[transition-state theory on rev-vdW-DF2//r2SCAN+rVV10] α-cristobalite SiO2(101) with a single-silanol surface concentration of 4.9 × 10¹⁴ cm⁻², reaction Ga-O-H* + GaMe3 → Ga-O-GaMe2* + CH4 (next cycle's ligand exchange; following O-H* + GaMe3 → O-GaMe2* + CH4 and then O-GaMe2* + H2O → O-GaMe(OH)* + CH4 and then O-GaMe(OH)* + H2O → O-Ga(OH)2* + CH4; the grafted Ga is bonded to one O and one OH of the surface), 1.63 nm² cell (remark: r2SCAN+rVV10 missed its lab check on barriers; a higher saddle may lie on the way; a lower path may exist; the starting surface has a lower form): log10 of the reaction rate per free site (s⁻¹) from the gas phase at 1 Torr and 100 °C = -0.3, log10 of the reaction rate per free site (s⁻¹) from the gas phase at 1 Torr and 200 °C = -0.1, log10 of the reaction rate per free site (s⁻¹) from the gas phase at 1 Torr and 300 °C = 0.1, log10 of the reaction rate per free site (s⁻¹) from the gas phase at 1 Torr and 400 °C = 0.3, log10 k for the surface reaction of the adsorbed reactant (k in s⁻¹, 100 °C) = 2.4, log10 k for the surface reaction of the adsorbed reactant (k in s⁻¹, 200 °C) = 4.8